Computed values

r²SCAN+rVV10 run on scandium replacing aluminum paired with oxygen replacing nitrogen at the 180-degree domain wall on (10-10) in wurtzite AlN, zigzag IDB* wall, defect with q = +1 at (0.333, 0.667, 0) + (0.333, 0.667, 0.5) (non-polar parent cell, fractional), A_wall = 93 Å² per defect, flat-wall switching path (remark: not checked against measurements; uncorrected for its images' field, which can attract the wall) finished: barrier for the wall to step through the defect (easier direction) = 3.017 eV, barrier for the wall to step through the defect (harder direction) = 3.545 eV, highest overall climb for the wall to pass the defect (easier direction) = 3.379 eV, highest overall climb for the wall to pass the defect (harder direction) = 3.559 eV